Simulation summary

PdHg (space group P6₃/mmc) by r²SCAN -> ΔHf -0.13 eV/atom; vs experiment: PdHg (P4/mmm): formation enthalpy -11.3 kcal/mol
Hf₂RhIr (space group Fm-3m) by Meep, on r2SCAN -> dense-line contrast of the mask 96.2 %, best focus (BF) difference between two pitches on the photomask 5.1 nm
SrMn₂O₃ (space group Immm) by r2SCAN+U -> ΔHf -2.33 eV/atom
Na₂Li₂SrBi₂ (space group R-3m) by an independent-particle absorption spectrum (r2SCAN, shifted to HSE06+D3's gap) -> theoretical optical absorption edge minus bandgap 0.25 eV
MgCu₃H (space group Pm-3m) by r²SCAN -> magnetization M 0.00 μB per atom
ordered Hf₀.₅Zr₀.₅IBr (space group Pmma), temperature: 300 by Boltzmann equation in PET-MAD, on a structure that the potential relaxed and DFT didn't -> off-diagonal fraction κOD/κL at room temperature (phonon Boltzmann transport, MLFF) 0.32 %, τ_4ph⁻¹/τ_tot⁻¹ for heat-carrying phonons at room temperature (machine-learned potential, Boltzmann equation) 5.0 %, Λ50 at room temperature (phonon BTE, MLIP) 75.3 nm, a-axis lattice thermal conductivity at room temperature (BTE, machine-learned potential) 0.49 W m⁻¹ K⁻¹, BTE-calculated LTC along the b axis at room temperature using a machine-learning force field (MLFF) 13.44 W m⁻¹ K⁻¹, lattice thermal conductivity along [001] at room temperature obtained by solving the BTE with MLIP force constants 11.22 W m⁻¹ K⁻¹
PbTiWO6 (space group P21/c) by r²SCAN -> mean atomic volume 12.4 Å3/atom
CuIn₅S₈ (space group F-43m), temperature: 300 by Boltzmann equation in PET-MAD, on a structure that the potential relaxed and DFT didn't -> off-diagonal fraction κOD/κL at room temperature (phonon Boltzmann transport, MLFF) 8.63 %, τ_4ph⁻¹/τ_tot⁻¹ for heat-carrying phonons at room temperature (machine-learned potential, Boltzmann equation) 9.1 %, Λ50 at room temperature (phonon BTE, MLIP) 49.7 nm, a-axis lattice thermal conductivity at room temperature (BTE, machine-learned potential) 3.19 W m⁻¹ K⁻¹, BTE-calculated LTC along the b axis at room temperature using a machine-learning force field (MLFF) 3.19 W m⁻¹ K⁻¹, lattice thermal conductivity along [001] at room temperature obtained by solving the BTE with MLIP force constants 3.19 W m⁻¹ K⁻¹